Simulation summary

PET-MAD-S 1.6 (machine-learned potential) predicts that Cd3Hg3Se5Te (P3m1, trigonal) has an atomic volume of 30.3 A^3/atom.
PET-MAD-S 1.6+D3(BJ) (machine-learned potential) predicts that Cu4Zn2Sn2Se7S (P1, triclinic) has a bulk modulus of 64 GPa.
DD-RSH-CAM predicts that Ga3BP4 (P-4m2, tetragonal) has a calculated smallest direct gap of 1.476 eV.
DFT-HSE06 predicts that BaPdHgGa (R3m) has a c13 of 33.89 GPa, a c33 of 61.15 GPa, a c44 of 14.14 GPa, a ν_VRH of 0.349, a polycrystalline longitudinal elastic wave velocity vl of 2.949 km s⁻¹ and an aggregate shear-wave velocity VS of 1.420 km s⁻¹.
DFT-r2SCAN predicts that Si2CSn (Fmm2, orthorhombic) (biaxial ε∥ = -1.5%, (010) plane) has an atomic volume of 18.3 A^3/atom.
SOGGA gives α-YC2 (biaxial ε∥ = +1%, (001) plane) a density of states within about 0.2 eV of the Fermi energy of 0.251 states/eV per atom, an avg. Fermi velocity vF of 9.460 10⁵ m/s, a total energy per atom referenced to zero strain of 2.161 meV per atom and a ⟨σ∥⟩ (tension positive) of 2.684 GPa.
HSE12s predicts that NiIr3 (Pm-3m, cubic) (remark: doubtful) has a magnetic moment per atom of 0.82 μB per atom.
r2SCAN50 predicts that In3PAsBi (Imm2, orthorhombic) (same cell size and shape as In3PAsSb) has a calculated electronic band gap of 1.84 eV.
DFT-PBEsol predicts that Zn4OS3 (Pmn21, orthorhombic) has a minimum optical phonon frequency ω_min at the Γ point (imaginary modes negative) of 71.37 cm⁻¹, a mean electronic dielectric constant ε∞ of 5.955 and a polarization-averaged long-wavelength refractive index of 2.440.
DFT-HSE06 gives Hf2MoAu (P4/mmm, tetragonal) (remark: without LO-TO splitting) a maximum zone-center phonon frequency (no LO-TO splitting) of 206 cm⁻¹.
DFT-HSE06 predicts that Ce2N2S (P-3m1, trigonal) (same cell size and shape as Ce2N2Se) has a calculated smallest direct gap of 2.036 eV.
r2SCAN+rVV10 gives Pb3GeSe8 (P2/m, monoclinic) an atomic volume of 25.2 A^3/atom.
DFT-PBEsol predicts that ZrTi2TaN4 (R3m) has an enthalpy of formation of -1.70 eV/atom.
GFN1-xTB (tight binding) predicts that dhcp Pd (P63/mmc) (+0.8% uniaxial strain along [11-20]) has a minimum optical phonon frequency ω_min at the Γ point (imaginary modes negative) of 38.27 cm⁻¹.
DFT-r2SCAN predicts that SrMg4Sc (F-43m) (+2.4% uniaxial strain along [110], other dimensions held) has an average nearest-neighbor distance of 3.222 Å, a minimum first-shell distance around Sc of 3.556 Å and a maximum distance from Sc to its first-shell neighbors of 3.798 Å.
DFT-PBEsol gives V2CuCS2 (P3m1, trigonal) (remark: without LO-TO splitting) a maximum zone-center phonon frequency (no LO-TO splitting) of 655 cm⁻¹.